First-principles data

BiSbPo (P3m1) | HSE06, intrinsic part, bands filled at 300 K | spin Hall conductivity in HSE06 805 ħ/e S/cm | spin Hall conductivity in HSE06 with the spin along its own flow 51 ħ/e S/cm
BaMgSiS4 (Ama2) | r²SCAN | shear modulus 19 GPa | Young's modulus 49 GPa
TiWO5 (P-1) | r2SCANh | net moment 0.00 μB/atom
K2InAlSn4 (Cc), temperature: 300 | r2SCAN+rVV10 | lattice thermal conductivity along c at 300 K by the Boltzmann equation in r2SCAN 1.04 W/(m K)
NaLaTaVO6 (Pc) | r2SCAN+U | largest atomic moment 1.47 μB | magnetisation 0.00 T | lead of parallel spins over the best other order -20 meV per magnetic atom
LiTiCoSi (F-43m) | HSE06 | theoretical least direct gap 2.42 eV
HfNbO3N(111) surface (P2_1) | r²SCAN | surface energy 1.41 J/m2
DyInO3 (R-3) | HSE06 (remark: 4f levels left out) | theoretical least direct gap 4.82 eV | theoretical band gap with spin-orbit coupling 4.50 eV
PbBi3 (C2/m) | r2SCAN+rVV10 | spin polarisation of the current, negative for the minority spin 0.00 % | root-mean-square Fermi velocity 5.25 10⁵ m/s | lowest plasma frequency of any direction 1.94 eV | resistivity times mean free path 59.0 10⁻¹⁶ Ω m² | resistivity times mean free path, along the best axis 53.1 10⁻¹⁶ Ω m² | resistivity times mean free path, along the worst axis 71.2 10⁻¹⁶ Ω m²
AgSn2SbTe2Se2 (Cmmm) | r2SCAN+rVV10 | bulk modulus 53 GPa
Ag2MgGeTe4 (Pc) | r2SCAN+rVV10 | shear modulus 13 GPa | Young's modulus 36 GPa
DyHfN2I (P3m1) | r2SCAN with independent particles and G0W0's gap, at long wavelengths | long-wave birefringence by independent particles 0.129 | long-wave refractive index by independent particles 2.44
BaNi3P7(01-12) surface (R3m) | r²SCAN (remark: perhaps lowered by a distortion) | surface energy 0.29 J/m2
MgNi3O4 (P4/mmm) | r2SCAN+U | energy of formation -1.69 eV/atom
TiCu2 (P6/mmm) | G0W0@r2SCAN | lifetime of electrons at 2 eV by G0W0 4.5 fs | inelastic mean free path of electrons at 2 eV by G0W0 1.4 nm | inelastic mean free path of electrons at 5 eV by G0W0 0.7 nm | lifetime of holes at 2 eV by G0W0 13.2 fs | inelastic mean free path of holes at 2 eV by G0W0 2.8 nm
Y3AuO (Cmcm) | r²SCAN | width of the hyperbolic range of photon energy 0.00 eV | chroma C* 10 | lightness L* 76 | redness a* -1 | yellowness b* 10 | least plasma energy over polarisations 1.34 eV